Simulation summary

At the r2SCAN level, SrMnGa₂Ge (P4/mmm, no. 123) shows a states at the Fermi level of 0.32 per eV per atom.
At the r2SCAN shifted to the HSE06 gap level, 6H-perovskite Ba₃HoRu₂O₉ shows a refractive index at 589 nm (across c) of 2.03 and a refractive index at 589 nm (along c) of 2.83.
At the r2SCAN level, Fe₂Rh₃Ir₃ (Pmmm, no. 47) shows a volume of 13.6 Å³ per atom.
At the r2SCAN level, Ti₂Ni₂Sb (P4/mbm, no. 127) shows an absorption of a small sphere in water (400 to 700 nm) of 12 μm²/μm³ and an absorption of a small sphere in water (700 to 1350 nm) of 4.0 μm²/μm³.